Task: estimate the DFT-PBEsol result for cubic Y2AuCd (Fm-3m).
Answer: density of states within about 0.2 eV of the Fermi energy 0.792 states/eV per atom and mean Fermi velocity ⟨v_F⟩ 3.961 10⁵ m/s

Task: estimate the DFT-r2SCAN result for Y3C2 (R-3m) (+0.8% biaxial strain in the (11-20) plane).
Answer: density of states within about 0.2 eV of the Fermi energy 0.258 states/eV per atom

Task: estimate the DFT-PBEsol result for HfMn2As2 (I4/mmm).
Answer: density of states within about 0.2 eV of the Fermi energy 0.808 states/eV per atom

Q: What does DFT-r2SCAN give for D019 V3Sn (-1.5% biaxial strain in the (0001) plane)?
A: The density of states within about 0.2 eV of the Fermi energy is 1.212 states/eV per atom, the E_strained − E_unstrained is 6.453 meV/atom and the average in-plane stress (σ_xx + σ_yy)/2 (tensile > 0) is -4.428 GPa.

Task: estimate the DFT (LDA) result for tetragonal Zr6In2N (P4/mmm).
Answer: density of states within about 0.2 eV of the Fermi energy 1.028 states/eV per atom

Task: estimate the DFT (LDA) result for monoclinic Ba2CaNbS6 (C2/m).
Answer: density of states within about 0.2 eV of the Fermi energy 0.786 states/eV per atom

Q: What does TM give for hexagonal YZn2Ga6 (P6/mmm)?
A: The density of states within about 0.2 eV of the Fermi energy is 0.439 states/eV per atom.

Q: What does HISS give for cubic Zr3Pd (Pm-3n)?
A: The density of states within about 0.2 eV of the Fermi energy is 0.808 states/eV per atom, the G_VRH is 25.57 GPa, the VRH-averaged elastic modulus E is 71.77 GPa, the single-crystal elastic constant C11 is 189.9 GPa, the single-crystal elastic constant C12 is 91.14 GPa and the single-crystal elastic constant C44 is 15.91 GPa.

Q: What does LAK give for hexagonal WNb2S6 (P-6m2) (at 0.5 GPa)?
A: The density of states within about 0.2 eV of the Fermi energy is 0.580 states/eV per atom.

Q: What does DFT-r2SCAN give for tetragonal CoPtPdSi3 (P4mm) (at 15 GPa)?
A: The density of states within about 0.2 eV of the Fermi energy is 0.426 states/eV per atom.

Q: What does DFT-PBEsol give for tetragonal MoGe2 (+2.4% biaxial strain in the (100) plane)?
A: The density of states within about 0.2 eV of the Fermi energy is 0.298 states/eV per atom, the mean Fermi velocity ⟨v_F⟩ is 4.109 10⁵ m/s, the E_strained − E_unstrained is 17.80 meV/atom and the average in-plane stress (σ_xx + σ_yy)/2 (tensile > 0) is 7.845 GPa.

Q: What does r2SCAN+rVV10 give for TaCo (P21/m)?
A: The density of states within about 0.2 eV of the Fermi energy is 0.418 states/eV per atom and the mean Fermi velocity ⟨v_F⟩ is 2.990 10⁵ m/s.